At the DFT-HSE06 level, n = 2 Ruddlesden–Popper Sr3Ti2O7(001) (outermost layer O, subsurface Sr, from the bulk band edges) shows an electron affinity χ of 1.20 eV. According to r²SCAN+rVV10, the (010) surface of Cd4TeSe3 (space group Pmm2) (ending in CdSe over CdSe and CdTe, from the bulk band edges) has an electron affinity χ of 4.89 eV. According to DFT-HSE06, Ba2BiAlS5(010) (space group Cmc21) (outermost layer S, subsurface Bi, from the bulk band edges) has an electron affinity χ of 3.08 eV. At the r²SCAN+rVV10 level, antimony selenide(11-2) (space group P21/c) (outermost layer Se, subsurface Se (out of SbSe), half a layer of Se, Sb (out of SbSe) and Sb, from the bulk band edges) shows an electron affinity χ of 4.62 eV. When Sb2Se3 (Pnma) is measured, the electron affinity is 4.15 eV.